Calculated properties

r²SCAN+U run on Ag₅Ni₂Sb₂O₁₀ (C2/m) finished: formation energy from the elements = -0.98 eV atom⁻¹
r2SCAN run on Bi₂CuO₄ (P2₁/c) finished: formation energy from the elements = -1.06 eV atom⁻¹
r²SCAN+rVV10 run on Nb3TeI7 (P63mc) finished: formation energy from the elements = -0.68 eV atom⁻¹
r²SCAN+rVV10 run on Y₂TcS₄ (Cmc2₁) finished: formation energy from the elements = -1.74 eV atom⁻¹
r2SCAN run on ReB (Cmcm) finished: formation energy from the elements = -0.09 eV atom⁻¹
r2SCAN run on Na₂PdS₂ (Cmc2₁) finished: formation energy from the elements = -1.00 eV atom⁻¹
r2SCAN run on ZrCrB₈ (Pmmm) finished: formation energy from the elements = -0.03 eV atom⁻¹
r²SCAN+rVV10 run on NaVWO₆ (Cm) finished: formation energy from the elements = -2.43 eV atom⁻¹
r²SCAN+U run on AgCrF₃ (C2/c) finished: formation energy from the elements = -2.08 eV atom⁻¹
r²SCAN+U run on Li₂Fe₃O₅ (P1) finished: formation energy from the elements = -1.82 eV atom⁻¹
r2SCAN run on KPtAu (Cmcm) finished: formation energy from the elements = -0.27 eV atom⁻¹
r²SCAN+rVV10 run on ThCr2Si2-type SrPd₂Sb₂ (I4/mmm) finished: formation energy from the elements = -0.81 eV atom⁻¹
r2SCAN run on Hf₂O(PO₄)₂ (I4/m) finished: formation energy from the elements = -3.04 eV atom⁻¹
r²SCAN+rVV10 run on RbYTe₄ (P4/nbm) finished: formation energy from the elements = -1.11 eV atom⁻¹
r2SCAN run on ordered Rb₀.₅Li₀.₅Au₂ (Cmmm) finished: formation energy from the elements = -0.33 eV atom⁻¹
r2SCAN run on Mn₄CoGa (Pmn2₁) finished: formation energy from the elements = -0.16 eV atom⁻¹
r2SCAN run on BaSr₂Ag₃P₃ (P6̄2m) finished: formation energy from the elements = -0.84 eV atom⁻¹
PBE run on BaPtTe (P63/mmc) finished: formation energy from the elements = -1.13 eV atom⁻¹
r²SCAN+rVV10 run on ordered Hg₀.₅Zn₀.₅Po (P4₁2₁2), non-spin-polarized finished: formation energy from the elements = -0.08 eV atom⁻¹
r²SCAN+U run on BaFe₂O₄ (Ama2) finished: formation energy from the elements = -2.15 eV atom⁻¹
r2SCAN run on YNiSi (P4/nmm) finished: formation energy from the elements = -0.81 eV atom⁻¹
r2SCAN run on Ba₄Mn₃N₆ (Pbcn) finished: formation energy from the elements = -0.83 eV atom⁻¹
r2SCAN run on AsSeS (P3121) finished: formation energy from the elements = -0.08 eV atom⁻¹
r2SCAN run on TaCoOs (P63/mmc) finished: formation energy from the elements = -0.23 eV atom⁻¹